Calculated properties

Q: What does r2SCAN give for Ba3 Mo1 O6 (space group No. 1)?
A: The shear modulus is 36 GPa and the Young's modulus is 96 GPa.

Q: What does r2SCAN give for the (100) surface of Ca3HfSnO7 (space group Pmc21)?
A: The surface energy is 0.97 J/m².

Task: estimate the r2SCAN+rVV10, harmonic result for As1 B5 P4 (space group No. 82).
Answer: lowest optical phonon at Γ (negative if imaginary) by r2SCAN 270 cm⁻¹, highest phonon at Γ without the LO shift by r2SCAN 809 cm⁻¹, lowest phonon among the waves that double the cell (negative if imaginary) by r2SCAN 171 cm⁻¹, most imaginary phonon (negative, or 0 if there is none) by r2SCAN 0 cm⁻¹, top of the phonon spectrum by r2SCAN 812 cm⁻¹ and mean phonon frequency by r2SCAN 530 cm⁻¹

Q: What does r2SCAN+rVV10 give for MgSb2O6 (space group P-31m)?
A: The density is 5.82 g/cm³ and the cohesive energy is 4.63 eV/atom.
Experiment gives MgSb2O6 (bystromite, P42/mnm) a density of 5.7 g/cm³ (natural mineral).

Task: estimate the a learned potential, on a structure that the potential relaxed and DFT didn't result for Al1 Sb9 Y8 (space group No. 162).
Answer: volume by a learned potential, on a structure that it relaxed and DFT didn't 28.45 Å³ per atom, formation energy by a learned potential, on a structure that it relaxed and DFT didn't -1.141 eV per atom and energy above rivals by a learned potential, on a structure that it relaxed and DFT didn't 88 meV per atom

Task: estimate the HSE06 result for As1 Ge1 Si11 (space group No. 8) (ISPIN = 1).
Answer: volume 20.6 Å³ per atom

Task: estimate the HSE06 result for Cu1 Hf1 K1 S1 Te2 (space group No. 63).
Answer: calculated least direct gap 0.54 eV and calculated band gap with spin-orbit coupling 0.43 eV

Task: estimate the r2SCANh result for Zn16ReP7N24 (space group P1).
Answer: calculated band gap with spin-orbit coupling 1.61 eV, density 5.80 g/cm³ and energy above competing phases 72 meV/atom